First-principles data

According to HSE06 on r²SCAN+rVV10 geometries, an isolated slab with 7 metal-atom layers built from bulk Fm-3m ZrO2 in the (110) orientation (bare surfaces, constrained to its original symmetry) (remark: not checked against measurements; keeps its phase only while its symmetry is held) has a surface energy (mean of both faces) of 1.46 J m-2, an energy with respect to the bulk monoclinic (P21/c) phase of 643.7 meV per cation and an abs(E_vac(top face) − E_vac(bottom face)) of 0.00 eV.